First-principles data

## ordered Ba0.5Ca0.5AuSi (Pmm2, No. 25)
GGA-PBEsol results
volume: 24.2 Å³ per atom

## AgInCuSn (Pm), -3% uniaxial strain along [001]
PET-OMAD-S (machine-learned potential) results
volume: 19.4 Å³ per atom

## VNbTe4 (P-6m2, No. 187)
PBE+D3(BJ) results
density of states within about 0.2 eV of the Fermi level: 0.707 states/eV per atom
spin polarisation near the Fermi level: -15.53 %
largest spin moment on one atom: 0.889 μB

## MgGeO2 (Cmc21)
SevenNet-l3i5 (machine-learned potential) results
formation energy: -1.69 eV per atom